Compound; System; Theory; Remark; Result
bare Ru(0001); "reaction HfCp2Cl2 → C10H9Cl2Hf* + H* (by C-H scission; HfCp2Cl2 = dichlorobis(cyclopentadienyl)hafnium) at a full inhibitor layer of butanethiol (bound by BuSH → C4H9S* + ½ H2; 5.7 per nm²), less one molecule per cell,, 1.57 nm² cell"; r2SCAN+rVV10; an unconfirmed saddle; "reacting C···H separation at the transition state 1.55 Å; reacting H···Ru separation at the transition state 1.67 Å; reacting C···Ru separation at the transition state 2.08 Å"
pristine W(110); "reaction Hf(MeCp)2Me(OMe) → C14H19HfO* + H* (by C-H scission; Hf(MeCp)2Me(OMe) = methoxo(methyl)bis(methylcyclopentadienyl)hafnium) at a full inhibitor layer of 3-hexyne (bound by hexyne → C6H9* + ½ H2; 3.4 per nm²), less one molecule per cell,, 1.48 nm² cell"; r2SCAN+rVV10; an unconfirmed saddle; "reacting C···H separation at the transition state 1.64 Å; reacting H···W separation at the transition state 1.87 Å; reacting C···W separation at the transition state 2.48 Å"